Simulation summary

When ZrPdGe (space group P2₁/m) is calculated with PET-OMAD-S (machine-learned potential), the shear modulus (Hill average) is 74.65 GPa, the Young's modulus (Hill average) is 191.7 GPa, the Poisson's ratio (Hill average) is 0.284, the longitudinal speed of sound in a polycrystal is 5.259 km/s, the transverse speed of sound in a polycrystal is 2.889 km/s and the elastic Debye temperature is 374.9 K. When Mn₃Fe₃Co₅Si₅ (space group R3m) is calculated with MACE-MPA-0 (machine-learned potential), the shear modulus (Hill average) is 112.5 GPa, the Young's modulus (Hill average) is 283.1 GPa, the elastic constant C11 is 379.3 GPa, the elastic constant C12 is 118.5 GPa, the elastic constant C13 is 87.56 GPa and the elastic constant C33 is 408.4 GPa. We ran PET-OMat-S (machine-learned potential) on FeCo4Pt5 (space group Pmmm) and found that its shear modulus (Hill average) is 95.52 GPa, its Young's modulus (Hill average) is 237.7 GPa, its Poisson's ratio (Hill average) is 0.244, its longitudinal speed of sound in a polycrystal is 4.266 km/s, its transverse speed of sound in a polycrystal is 2.482 km/s and its elastic Debye temperature is 343.7 K. We ran PET-OMAD-S (machine-learned potential) on YZr₄N₄ (space group I4/m) and found that its shear modulus (Hill average) is 120.6 GPa, its Young's modulus (Hill average) is 298.5 GPa, its elastic constant C11 is 369.5 GPa, its elastic constant C12 is 109.6 GPa, its elastic constant C13 is 77.36 GPa and its elastic constant C33 is 441.4 GPa. When CaY₂Cu₆ (space group P6/mmm) is calculated with PET-MAD-S 1.6 (machine-learned potential), the shear modulus (Hill average) is 25.36 GPa, the Young's modulus (Hill average) is 68.46 GPa, the elastic constant C11 is 123.2 GPa, the elastic constant C12 is 78.81 GPa, the elastic constant C13 is 53.75 GPa and the elastic constant C33 is 87.20 GPa. When Ta₅MoSi₈ (space group Amm2) is calculated with MACE-MPA-0 (machine-learned potential), the shear modulus (Hill average) is 102.4 GPa, the Young's modulus (Hill average) is 262.9 GPa, the highest zone-centre vibration of the computed cell is 344.4 cm⁻¹, the energy of mixing from Mo3Si4 and Ta3Si4 in the I4/mmm structure is -2.548 meV/atom, the Poisson's ratio (Hill average) is 0.283 and the longitudinal speed of sound in a polycrystal is 5.902 km/s. We ran SevenNet-l3i5 (machine-learned potential) on LuHOS (space group P2₁/m) and found that its shear modulus (Hill average) is 29.34 GPa, its Young's modulus (Hill average) is 76.89 GPa, its Poisson's ratio (Hill average) is 0.310, its longitudinal speed of sound in a polycrystal is 4.105 km/s, its transverse speed of sound in a polycrystal is 2.153 km/s and its elastic Debye temperature is 292.7 K. When MoRh₄ (space group I4/mmm) is calculated with PET-OMat-S (machine-learned potential), the shear modulus (Hill average) is 131.0 GPa, the Young's modulus (Hill average) is 332.6 GPa, the elastic constant C11 is 444.5 GPa, the elastic constant C12 is 98.69 GPa, the elastic constant C13 is 173.6 GPa and the elastic constant C33 is 379.1 GPa.